DFT results

1. Zr adatom on Al(100): transition-state theory on PBEsol with r2SCAN+rVV10's prefactor (remark: the same calculation in r2SCAN+rVV10 missed its lab check on barriers) rate per path of hopping in the easiest direction (25 °C) 50 s⁻¹, rate per path of hopping in the easiest direction (100 °C) 7500 s⁻¹, rate per path of hopping in the easiest direction (250 °C) 2.3e+06 s⁻¹, rate per path of hopping in the easiest direction (400 °C) 5.4e+07 s⁻¹
2. Zn adatom on Cu(100): transition-state theory on r2SCAN+rVV10 (remark: this method missed its lab check on barriers) rate per path of hopping in the easiest direction (25 °C) 1.3e+06 s⁻¹, rate per path of hopping in the easiest direction (100 °C) 2.5e+07 s⁻¹, rate per path of hopping in the easiest direction (250 °C) 7.6e+08 s⁻¹, rate per path of hopping in the easiest direction (400 °C) 5.1e+09 s⁻¹